Simulation summary

| crystal | symmetry | system | functional | remark | d_min(Cd-Te) at the core [Å] | maximum Cd–Te bond length at the dislocation core [Å] |
|---|---|---|---|---|---|---|
| CdTe | F-43m | perfect screw dislocation, Burgers vector 1/2⟨110⟩, line along ⟨110⟩, core structure: shuffle set, in the middle of a six-membered ring, dipole array with cores 23 Å apart | DFT-r2SCAN | not checked against measurements | 2.80 | 3.01 |